DFT results

ωB97M-V//PBE0-D3(BJ) predicts that the gas-phase reaction MoOCl4 → MoOCl3 + Cl has an enthalpy change for the reaction at 298 K of 181.2 kJ mol⁻¹.
r²SCAN-D4//PBE0-D3(BJ) gives the gas-phase reaction P(OtBu)3 → P(OH)(OtBu)2 + Me2C=CH2 (remark: not checked against measurements) a single-step barrier height in enthalpy at 298 K of 184.8 kJ mol⁻¹.
r²SCAN+rVV10 predicts that RuCpEt(CO)2 adsorbed on amorphous SiO2 with 4.1 F per nm² (coverage 0.69 per nm², intact) (remark: one small patch, and a learned potential made the glass; the surface is metastable, as it has a lower form) has a surface preparation energy (distortion to the adsorption geometry) of 0.01 eV, a distortion energy of the adsorbate, E_dist,ads of 0.01 eV, an adsorbate-slab interaction energy, excluding deformation energies of -0.83 eV and a non-local van der Waals contribution to the adsorption energy of -0.57 eV.
a collision-limit estimate on PBE0-D3(BJ) gives the gas-phase reaction Hf(MeCp)(OiPr)3 → Hf(MeCp)(OiPr)2 + OiPr (remark: not checked against measurements) a log10(k∞,max/s⁻¹) at 200 °C of -30.1, a log10(k∞,max/s⁻¹) at 300 °C of -21.3 and a log10(k∞,max/s⁻¹) at 400 °C of -15.2.